{"compound": "gas-phase ion-pair formation e⁻ + Ru(Me-amd) → Ru⁺ + Me-amd⁻ + e⁻", "system": "Me-amd: N,N'-dimethylacetamidinato", "method": "CCSD(T)//ωB97X-D3(BJ)", "remark": "not checked against measurements; a ground state's spin is unsure; an atom's spin-orbit lowering may be too small", "minimum energy thermochemically required for the reaction at 0 K [eV]": 8.36}
{"compound": "gas-phase dissociative electron attachment e⁻ + Ru(allyl)2(CO) → Ru(allyl)2⁻ + CO", "method": "r2SCAN-D4//ωB97X-D3(BJ)", "remark": "not checked against measurements", "minimum energy thermochemically required for the reaction at 0 K [eV]": 1.08}
{"compound": "gas-phase dissociative electron attachment e⁻ + HfCp2Me2 → HfCpMe2⁻ + Cp", "method": "ωB97M-V//ωB97X-D3(BJ)", "remark": "not checked against measurements", "minimum energy thermochemically required for the reaction at 0 K [eV]": 4.28}
{"compound": "dissociative ionization of gaseous HSCH2CH2SH by electron impact to give rearranged HSCHCH2SH⁺, neutral H and 2 outgoing electrons", "system": "parent molecule: 1,2-ethanedithiol", "method": "CCSD(T)//ωB97X-D3(BJ)", "remark": "not checked against measurements", "minimum energy thermochemically required for the reaction at 0 K [eV]": 10.88}